First-principles data

Task: estimate the r2SCAN+D3(BJ) result for orthorhombic AgC$_{2}$N$_{3}$ (space group Cmcm).
Answer: heat of formation 0.36 eV atom⁻¹

Task: estimate the MACE-MPA-0 (machine-learned potential) result for Co2Al3 (space group P-3m1).
Answer: heat of formation -0.46 eV atom⁻¹

Q: What does r2SCAN give for tetragonal NiTiSi$_{4}$ (space group P4/mmm)?
A: The heat of formation is -0.37 eV atom⁻¹.

Q: What does N12 give for SrTaO3 (space group P4/mbm)?
A: The heat of formation is -2.80 eV atom⁻¹.

Q: What does RPA@r2SCAN give for K2AuH5 (space group I4mm)?
A: The heat of formation is -0.12 eV atom⁻¹.

Q: What does LDA give for cubic AlY$_{3}$O (space group Pm$\bar{3}$m)?
A: The heat of formation is -1.59 eV atom⁻¹.

Task: estimate the HSE06 result for rhombohedral HfSH$_{2}$ (space group R3m).
Answer: heat of formation -0.98 eV atom⁻¹

Task: estimate the PBEsol result for tetragonal AgSrPO$_{4}$ (space group I$\bar{4}$).
Answer: heat of formation -2.15 eV atom⁻¹

Task: estimate the r2SCAN+SOC result for tetragonal AlTiSb (space group P4/nmm).
Answer: heat of formation -0.31 eV atom⁻¹

Task: estimate the MACE-MPA-0 (machine-learned potential) result for tetragonal NiReNb$_{10}$ (space group I4/mmm).
Answer: heat of formation -0.07 eV atom⁻¹

Task: estimate the MACE-MPA-0 (machine-learned potential) result for tetragonal Al$_{2}$Hg$_{2}$Sr (space group I4/mmm).
Answer: heat of formation -0.28 eV atom⁻¹

Q: What does PBEsol give for tetragonal GaZnNi (space group P4$_{2}$/mmc)?
A: The heat of formation is -0.29 eV atom⁻¹.

Task: estimate the r2SCAN result for trigonal Y$_{3}$SbBi$_{2}$ (space group P$\bar{3}$m1).
Answer: heat of formation -1.23 eV atom⁻¹

Task: estimate the MACE-MPA-0 (machine-learned potential) result for rhombohedral CuBiSeTe (space group R$\bar{3}$m).
Answer: heat of formation -0.21 eV atom⁻¹

Q: What does r2SCAN give for hexagonal TlLaSSe (space group P$\bar{6}$m2)?
A: The heat of formation is -1.71 eV atom⁻¹.

Task: estimate the PBEsol result for orthorhombic ZnHgCd$_{2}$S$_{4}$ (space group Pmm2).
Answer: heat of formation -0.57 eV atom⁻¹

Task: estimate the PBEsol result for monoclinic Ru$_{2}$TiCN$_{2}$ (space group Cm).
Answer: heat of formation -0.21 eV atom⁻¹

Task: estimate the HSE06 result for tetragonal TiCu$_{4}$S$_{4}$ (space group I$\bar{4}$2m).
Answer: heat of formation -0.77 eV atom⁻¹

Task: estimate the rVV10 result for monoclinic Zn$_{3}$Mg$_{3}$Te$_{5}$Se (space group Cm).
Answer: heat of formation -0.57 eV atom⁻¹

Q: What does r2SCAN+D3(BJ)-ATM give for Ga4PSb3 (space group P-4m2)?
A: The heat of formation is -0.24 eV atom⁻¹.

Task: estimate the PBEsol result for monoclinic Al$_{2}$AuS$_{3}$I (space group Cm).
Answer: heat of formation -0.75 eV atom⁻¹

Task: estimate the r2SCAN+D3(BJ)-ATM result for rhombohedral LuLiSi$_{2}$O$_{6}$ (space group R$\bar{3}$).
Answer: heat of formation -3.02 eV atom⁻¹

Q: What does MACE-MPA-0 (machine-learned potential) give for tetragonal Sc$_{2}$SbSe (space group P4/mmm)?
A: The heat of formation is -1.25 eV atom⁻¹.

Task: estimate the BEEF-vdW result for Hg2Cd3S2Te3 (space group Imm2).
Answer: heat of formation -0.33 eV atom⁻¹